[HSE06 on r²SCAN geometries] amorphous InGaZnO4, O atom (bonded to 2 In and 1 Zn; 3.61 Å from the defect) at an O vacancy (charge +2; the missing O was bonded to 1 In, 1 Ga and 1 Zn; nearest metals In at 2.1 Å, Ga at 2.3 Å, Zn at 2.4 Å, In at 3.0 Å and In at 3.4 Å) (remark: such values missed their lab check; a learned potential made the glass): ¹⁷O C_Q = 4.91 MHz